Calculated properties

Zn3SnSi2O9 [C2] / SevenNet-0+D3(BJ) (machine-learned potential) / volume 14.3 Å³ per atom
FePd2SeS [Ima2] / r2SCAN meta-GGA / density of states within about 0.4 eV of the Fermi level 0.521 states/eV per atom
GaAl6P3As4 [P-1], neutral Al vacancy (next to 3 As and 3 P), 28-atom cell, from the pure elements / HSE06 hybrid DFT (remark: doubtful: it includes the strain energy of another functional's geometry) / formation energy 1.99 eV
HgZnS2 [Cm] / r2SCAN+SOC (remark: doubtful: it includes the strain energy of another functional's geometry) / formation energy -0.61 eV per atom
GaZnZr4C2 [P-6m2], (11-20) surface, 4.9 Å film / SevenNet-l3i5 (machine-learned potential) / surface energy 1.64 J/m²
RuTa5 [Cmmm], (010) surface, 13.7 Å film / DFT-LDA / density of states within about 0.2 eV of the Fermi level 0.889 states/eV per atom
NbMo3C2N2 [P-6m2], neutral Mo vacancy (next to 3 C and 3 N), 32-atom cell / r2SCAN+D3(BJ) / density of states within about 0.4 eV of the Fermi level 0.344 states/eV per atom
Ru3CoNiAl5 [P4mm] / MACE-MPA-0 (machine-learned potential) / bulk modulus 182 GPa
Al4Au3Ca2Si2 [Cmmm] / MACE-MPA-0 (machine-learned potential) / shear modulus (Hill average) 33.86 GPa / Young's modulus (Hill average) 89.03 GPa / Poisson's ratio (Hill average) 0.315 / longitudinal speed of sound in a polycrystal 4.448 km/s / transverse speed of sound in a polycrystal 2.313 km/s / elastic Debye temperature 284.3 K
Al2Ti8C3N3 [P3m1], O-for-N substitution (site 2 of 3), 11.1% O / DFT (PBEsol) / density of states within about 0.4 eV of the Fermi level 0.423 states/eV per atom
Ti2WCo3AlGe2 [Pm] / HSE06 hybrid DFT (remark: doubtful: it includes the strain energy of another functional's geometry) / energy of mixing from Ti2WCo3Ge3 and Ti2WCo3Al3 in the Amm2 structure -15.55 meV/atom
Ba3Ga4Si2 [C2/m], (110) surface, 4.0 Å film / r2SCAN meta-GGA / work function 2.86 eV
Ga2Al3N4P [I-4m2] / r2SCAN meta-GGA / formation energy -1.02 eV per atom
Zr3Rh2PdIn3 [P-62m] / DFT (PBEsol) / volume 18.6 Å³ per atom
Al5Rh6Ti [Cmmm] / DFT (PBEsol) / formation energy -1.05 eV per atom
wurtz-stannite CZSiS, I-for-S substitution (site 2 of 3), 1 in 16 / DFT-LDA (remark: doubtful: it includes the strain energy of another functional's geometry) / substitution energy 2.67 eV
V2Nb3N5 [P-6m2], neutral vacant Nb site (site 1 of 2), 40-atom cell, from the pure elements / HSE06 hybrid DFT (remark: doubtful: it includes the strain energy of another functional's geometry) / formation energy 4.66 eV
CuNi2Co2 [P-3m1] / HSE06 hybrid DFT / density of states within about 0.2 eV of the Fermi level 0.378 states/eV per atom / spin polarisation near the Fermi level -44.34 % / largest spin moment on one atom 2.071 μB
PtSnS2Se2, neutral vacant Se site (next to 1 Pt and 2 Sn) in a sheet, 36-atom cell / DFT (PBEsol) (remark: doubtful) / electron affinity 4.54 eV
HgTe [F-43m], Co substituting for Hg, 1 in 16 / r2SCAN+rVV10 / theoretical gap between filled and empty levels 0.000 eV
AlRh9V2 [P4/mmm], neutral antisite Rh on the vanadium sublattice, 48-atom cell, from the pure elements / DFT-LDA (remark: doubtful: it includes the strain energy of another functional's geometry) / formation energy 1.85 eV
titanium disilicide [P3_212], Bi-for-Ti substitution, 1 in 9 / r2SCAN+SOC / density of states within about 0.4 eV of the Fermi level 0.385 states/eV per atom
Fr2PoCl4Br2 [I4/mmm], neutral Br vacancy, 36-atom cell / DFT (PBEsol) / net spin moment of the cell 0.998 μB / largest spin moment on one atom 0.307 μB
Al8Ge [I4/mmm], neutral vacant Al site (next to 11 Al and 1 Ge), 27-atom cell / r2SCAN meta-GGA / mean outward shift of the defect site's first shell of neighbours -0.033 Å / largest shift of a host atom 0.132 Å